First-principles data

Crystal & Space group & Case & Method & Remark & Electron effective mass [m_e] \\
\hline
ordered W$_{0.5}$Mo$_{0.5}$S$_{0.75}$Se$_{1.25}$ & No. 8 & +2% biaxial strain in the (100) plane & optB88-vdW & - & 0.56 \\
WSe3 & P4/ncc & - & r²SCAN+rVV10 & - & 0.35 \\
Ti$_{3}$Si$_{5}$C$_{8}$ & No. 81 & - & DFT (LDA) & - & 0.66 \\
AlGaHfMoO8 & Cm & - & DFT-PBEsol & doubtful & 2.17 \\
ordered Zn$_{2}$Sn$_{0.5}$Si$_{0.5}$O$_{4}$ & No. 216 & +3.6% shear strain between [110] and [001] & DFT-r2SCAN & doubtful: the differences between the cells may be largely numerical noise or rounding & 0.27 \\
SrAl2HfO6 & P4/mmm & - & DFT-PBEsol & - & 0.55 \\
LaLuAl$_{2}$O$_{6}$ & No. 123 & - & DFT-PBE & - & 0.53 \\
ordered Sn$_{0.2}$Si$_{0.8}$C & No. 156 & -0.75% biaxial strain in the (0001) plane & DFT-PBEsol & - & 0.33 \\
Cu2InAlO4 & P-3m1 & - & DFT-PBEsol & - & 0.54 \\
GeSiO4 & Cm & -3% biaxial strain in the (100) plane & DFT-PBE & - & 0.65 \\
CsKMgSe$_{2}$ & No. 115 & - & DFT-PBEsol & - & 0.29 \\
ordered Sn$_{0.25}$Ge$_{0.25}$Si$_{0.5}$O$_{2}$ & No. 44 & - & DFT-PBE & - & 0.27 \\